rev-vdW-DF2 gives adsorbed SiCl₃CH₃ on the Si termination of C49-TiSi₂(021) (indexed with a < c < b) a carbon–hydrogen bond length in the adsorbate of 1.10 angstrom, a carbon–silicon bond length in the adsorbate of 1.85 angstrom and a length of the longest Si-Cl bond within the adsorbed species of 2.06 angstrom.